Calculated properties

DFT (r2SCAN) gives Mg₅Rh₆Sb (Immm) an ε1 at 633 nm of -4.5 and an absorptive part ε2 of the complex permittivity for 633 nm light of 17.
DFT (r2SCAN) gives Hf₄Ru₅Ta (P4/mmm) an ε1 at 633 nm of 10 and an absorptive part ε2 of the complex permittivity for 633 nm light of 22.
DFT (r2SCAN) gives Ir₇Ni₂Sr₃ (R3̄m) an ε1 at 633 nm of -9.9 and an absorptive part ε2 of the complex permittivity for 633 nm light of 33.
DFT (r2SCAN) predicts that Al₂Ca₄Sn₅ (P2/m) has an ε1 at 633 nm of -0.48 and an absorptive part ε2 of the complex permittivity for 633 nm light of 23.
DFT (r2SCAN) predicts that Zn3In3Ga8 (Immm) has an ε1 at 633 nm of -47 and an absorptive part ε2 of the complex permittivity for 633 nm light of 31.
DFT (r2SCAN) predicts that Rh₄SnTiZn₂ (P4/mmm) has an ε1 at 633 nm of 13 and an absorptive part ε2 of the complex permittivity for 633 nm light of 24.
DFT (r2SCAN) gives Dy₅Ni₂Sb (I4/mcm) an ε1 at 633 nm of -2.1 and an absorptive part ε2 of the complex permittivity for 633 nm light of 17.
DFT (r2SCAN) gives In₃Zr (Pm3̄m) an ε1 at 633 nm of 0.21 and an absorptive part ε2 of the complex permittivity for 633 nm light of 20.
DFT (r2SCAN) predicts that La2Ni3As (Fmmm) has an ε1 at 633 nm of -6.0 and an absorptive part ε2 of the complex permittivity for 633 nm light of 20.
r2SCAN+rVV10 predicts that La₈S₃SiTe₄ (R3̄m) has an ε1 at 633 nm of 2.2 and an absorptive part ε2 of the complex permittivity for 633 nm light of 3.9.
DFT (r2SCAN) gives PdCuAl2 (P4/mmm) an ε1 at 633 nm of 2.3 and an absorptive part ε2 of the complex permittivity for 633 nm light of 19.
DFT (r2SCAN) predicts that CsTaNiS3 (P21/m) has an ε1 at 633 nm of 7.4 and an absorptive part ε2 of the complex permittivity for 633 nm light of 4.9.
DFT (r2SCAN) predicts that Ca₃Cu₂Zn₉ (Immm) has an ε1 at 633 nm of -16 and an absorptive part ε2 of the complex permittivity for 633 nm light of 14.
DFT (r2SCAN) gives Ca₃Cu₄Zn₄ (Immm) an ε1 at 633 nm of -16 and an absorptive part ε2 of the complex permittivity for 633 nm light of 8.0.
DFT (r2SCAN) gives AuP₂Se₃Y₆ (C2/m) an ε1 at 633 nm of 0.55 and an absorptive part ε2 of the complex permittivity for 633 nm light of 5.0.
DFT (r2SCAN) gives CaP₂Pt₇Sb₂ (I4/mmm) an ε1 at 633 nm of -1.3 and an absorptive part ε2 of the complex permittivity for 633 nm light of 24.
DFT (r2SCAN) gives AgCa₂Cu₂ (C2/c) an ε1 at 633 nm of -10 and an absorptive part ε2 of the complex permittivity for 633 nm light of 9.3.
DFT (r2SCAN) gives RhV₆W (Cmmm) an ε1 at 633 nm of -3.9 and an absorptive part ε2 of the complex permittivity for 633 nm light of 28.
DFT (r2SCAN) gives hexagonal trinickel nitride an ε1 at 633 nm of -1.1 and an absorptive part ε2 of the complex permittivity for 633 nm light of 22.
DFT (r2SCAN) gives P₂Rh₅Y (Immm) an ε1 at 633 nm of -3.1 and an absorptive part ε2 of the complex permittivity for 633 nm light of 23.
DFT (r2SCAN) gives Mg8CuGa2 (C2/m) an ε1 at 633 nm of -23 and an absorptive part ε2 of the complex permittivity for 633 nm light of 31.
DFT (r2SCAN) gives Ca₂CuGa₃ (Pmm2) an ε1 at 633 nm of -5.9 and an absorptive part ε2 of the complex permittivity for 633 nm light of 22.
DFT (r2SCAN) gives Au₂Ge₂Th (I4/mmm) an ε1 at 633 nm of 3.1 and an absorptive part ε2 of the complex permittivity for 633 nm light of 23.
DFT (r2SCAN) gives Fe₂NiPt (Pmmm) an ε1 at 633 nm of -0.81 and an absorptive part ε2 of the complex permittivity for 633 nm light of 31.
DFT (r2SCAN) gives Ge₂Ru₂Y (I4/mmm) an ε1 at 633 nm of 5.1 and an absorptive part ε2 of the complex permittivity for 633 nm light of 16.
DFT (r2SCAN) predicts that Ca₂InNi₄Sb₃ (P4̄m2) has an ε1 at 633 nm of -2.3 and an absorptive part ε2 of the complex permittivity for 633 nm light of 12.
DFT (r2SCAN) predicts that Cu₂PdSiSr (Imm2) has an ε1 at 633 nm of -5.1 and an absorptive part ε2 of the complex permittivity for 633 nm light of 13.
DFT (r2SCAN) predicts that Ga₄MgRh (Pmma) has an ε1 at 633 nm of 4.4 and an absorptive part ε2 of the complex permittivity for 633 nm light of 37.
DFT (r2SCAN) predicts that Al₃FeTa₂ (P6₃/mmc) has an ε1 at 633 nm of 5.4 and an absorptive part ε2 of the complex permittivity for 633 nm light of 22.
DFT (r2SCAN) predicts that MgPt₅Te (P4/mmm) has an ε1 at 633 nm of -15 and an absorptive part ε2 of the complex permittivity for 633 nm light of 35.
DFT (r2SCAN) predicts that AlCa₂Pd₃ (R3̄m) has an ε1 at 633 nm of -11 and an absorptive part ε2 of the complex permittivity for 633 nm light of 13.
DFT (r2SCAN) gives Ga₃PdSc₄ (Pmm2) an ε1 at 633 nm of -4.0 and an absorptive part ε2 of the complex permittivity for 633 nm light of 14.